Relaxed structures from a DFT study of N at the Σ3 (111)[1-10] symmetric tilt grain boundary in bcc W

They can include metastable forms and reference structures, such as a clean host or a free molecule. Learned potentials proposed many of the starting structures, and made any amorphous part.

A bicrystal and its third vector (NW120), relaxed in r2SCAN:
121
Lattice="8.9633 0 -0.0001 4.4816 7.7624 0 -0.0003 0 28.1869" pbc="T T T"
W 2.241 3.875 0
W 6.722 3.875 0
W 4.48 7.759 0
W 8.965 7.759 0
W 4.483 2.583 1.245
W 8.962 2.583 1.245
W 6.722 6.465 1.245
W 11.204 6.465 1.244
W 2.241 1.29 2.001
W 6.722 1.29 2.006
W 4.482 5.171 2.002
W 8.963 5.171 2.002
W 2.241 3.877 2.904
W 6.722 3.877 2.902
W 4.481 7.758 2.902
W 8.964 7.758 2.902
W 4.481 2.583 3.865
W 8.964 2.583 3.865
W 6.722 6.465 3.862
W 11.204 6.464 3.864
W 2.241 1.288 4.749
W 6.722 1.29 4.75
W 4.483 5.171 4.749
W 8.962 5.171 4.749
W 2.241 3.878 5.664
W 6.722 3.878 5.664
W 4.481 7.757 5.663
W 8.964 7.757 5.663
W 4.48 2.582 6.591
W 8.965 2.582 6.591
W 6.722 6.464 6.598
W 11.204 6.464 6.591
W 2.241 1.291 7.494
W 6.722 1.289 7.499
W 4.481 5.169 7.501
W 8.964 5.169 7.501
W 2.241 3.879 8.428
W 6.722 3.873 8.427
W 4.48 7.755 8.427
W 8.965 7.755 8.427
W 4.482 2.578 9.34
W 8.962 2.578 9.34
W 6.722 6.462 9.34
W 11.204 6.465 9.341
W 2.241 1.276 10.217
W 6.722 1.286 10.228
W 4.5 5.171 10.23
W 8.945 5.171 10.23
W 6.722 3.868 11.189
W 11.204 3.885 11.168
W 4.483 7.755 11.189
W 8.962 7.755 11.189
W 4.485 2.576 12.092
W 8.96 2.576 12.092
W 11.204 6.453 12.084
W 6.722 6.472 12.181
W 2.241 1.395 12.815
W 4.465 5.128 12.848
W 8.979 5.128 12.848
W 6.722 1.258 12.853
W 6.722 3.852 14.093
W 11.204 3.89 14.093
N 6.722 7.441 14.093
W 4.531 7.682 14.093
W 8.914 7.682 14.093
W 6.722 1.258 15.334
W 4.465 5.128 15.339
W 8.979 5.128 15.339
W 2.241 1.395 15.372
W 6.722 6.472 16.006
W 4.485 2.576 16.095
W 8.959 2.576 16.095
W 11.204 6.453 16.103
W 6.722 3.868 16.998
W 11.204 3.885 17.018
W 4.483 7.755 16.998
W 8.961 7.755 16.998
W 2.24 1.276 17.97
W 6.722 1.287 17.959
W 4.5 5.171 17.956
W 8.944 5.171 17.956
W 4.482 2.579 18.847
W 8.962 2.579 18.847
W 6.722 6.462 18.847
W 11.204 6.465 18.846
W 2.24 3.879 19.759
W 6.722 3.873 19.759
W 4.48 7.755 19.76
W 8.964 7.755 19.76
W 2.24 1.291 20.693
W 6.722 1.289 20.688
W 4.481 5.169 20.686
W 8.963 5.169 20.686
W 4.479 2.582 21.595
W 8.965 2.582 21.595
W 6.722 6.464 21.589
W 11.204 6.464 21.596
W 2.24 3.878 22.523
W 6.722 3.878 22.523
W 4.481 7.757 22.524
W 8.963 7.757 22.524
W 2.24 1.288 23.438
W 6.722 1.29 23.437
W 4.482 5.171 23.438
W 8.961 5.171 23.438
W 4.48 2.583 24.322
W 8.963 2.583 24.322
W 6.722 6.465 24.325
W 11.204 6.464 24.323
W 2.24 3.877 25.283
W 6.722 3.877 25.285
W 4.48 7.758 25.285
W 8.963 7.758 25.285
W 2.24 1.29 26.186
W 6.721 1.29 26.18
W 4.481 5.171 26.185
W 8.962 5.171 26.185
W 4.482 2.583 26.942
W 8.962 2.583 26.942
W 6.721 6.465 26.942
W 11.203 6.465 26.943

A bicrystal and its third vector (NW60), relaxed in r2SCAN:
61
Lattice="4.4816 0 -0.0002 0 7.7624 -0.0003 -0.0014 -0.0012 28.1924" pbc="T T T"
W 0 0.008 0
W 2.241 3.884 0.001
W 4.481 2.592 1.244
W 2.24 6.474 1.245
W 2.24 1.299 2.003
W 4.481 5.18 1.998
W 4.481 0.004 2.9
W 2.24 3.886 2.903
W -0.001 2.592 3.864
W 2.24 6.473 3.861
W 2.24 1.296 4.747
W -0.001 5.179 4.748
W -0.001 0.002 5.662
W 2.24 3.887 5.664
W -0.001 2.592 6.588
W 2.24 6.471 6.595
W 2.24 1.298 7.495
W -0.001 5.176 7.502
W -0.001 0.001 8.424
W 2.24 3.884 8.426
W -0.001 2.583 9.336
W 2.24 6.472 9.341
W 2.24 1.283 10.219
W -0.001 5.187 10.233
W -0.001 -0.001 11.193
W 2.24 3.885 11.169
W -0.001 2.583 12.081
W 2.24 6.465 12.181
W 2.24 1.373 12.825
W -0.001 5.096 12.849
W 2.24 3.877 14.097
N 2.24 7.427 14.097
W -0.001 7.661 14.097
W -0.001 5.096 15.345
W 2.24 1.373 15.369
W 2.24 6.465 16.013
W -0.001 2.583 16.113
W -0.001 0 17
W 2.24 3.885 17.024
W 2.24 1.283 17.974
W -0.001 5.187 17.961
W -0.001 2.583 18.857
W 2.24 6.472 18.853
W -0.001 0.001 19.77
W 2.24 3.884 19.767
W 2.24 1.298 20.698
W -0.001 5.176 20.692
W -0.001 2.592 21.606
W 2.24 6.471 21.599
W -0.001 0.002 22.531
W 2.24 3.888 22.53
W 2.24 1.297 23.446
W -0.001 5.18 23.446
W -0.001 2.592 24.329
W 2.24 6.473 24.333
W -0.001 0.004 25.293
W 2.24 3.886 25.291
W 2.24 1.299 26.19
W -0.001 5.18 26.196
W -0.001 2.591 26.949
W 2.24 6.474 26.949

A bicrystal and its third vector (NW30), relaxed in r2SCAN:
31
Lattice="4.4816 0 -0.0007 2.2408 3.8812 0.0001 -0.0043 0.0034 28.211" pbc="T T T"
W 4.481 0.01 0
W 4.477 2.601 1.244
W 2.237 1.307 1.989
W 4.477 0.014 2.9
W 4.478 2.601 3.856
W 2.237 1.307 4.747
W 4.477 0.013 5.66
W 4.477 2.6 6.59
W 2.236 1.305 7.494
W 4.477 0.011 8.419
W 4.477 2.592 9.331
W 2.236 1.301 10.223
W 4.477 0.008 11.177
W 4.477 2.584 12.173
W 2.236 1.309 12.82
N 4.479 3.521 14.107
W 2.235 3.781 14.107
W 2.235 1.31 15.393
W 4.476 2.585 16.039
W 4.476 0.009 17.035
W 2.235 1.302 17.989
W 4.476 2.593 18.882
W 4.476 0.012 19.793
W 2.235 1.306 20.719
W 4.476 2.601 21.623
W 4.476 0.015 22.551
W 2.235 1.309 23.466
W 4.476 2.603 24.357
W 4.476 0.015 25.311
W 2.235 1.309 26.224
W 4.476 2.602 26.969
